DFT results

r²SCAN+U predicts that CaCuO2 (space group Cmmm, orthorhombic) (remark: not an altermagnet) has a current spin polarization along the optimal direction of 0.00 %, a maximum altermagnetic spin splitting of 0.00 eV and a mean altermagnetic spin-splitting energy ⟨ΔE⟩ of 0.000 eV.
r²SCAN+U gives Ac2NiMnO6 (space group Fm-3m, cubic) a shear modulus of 109 GPa and a Young modulus of 274 GPa.
r²SCAN+U predicts that FeSc4Br4F (space group P42/nnm, tetragonal) has a magnetization M of 0.00 Bohr magnetons per atom.
DFT-r2SCAN gives CmCoSi (space group Pnma) a V/N of 17.0 Å3/atom.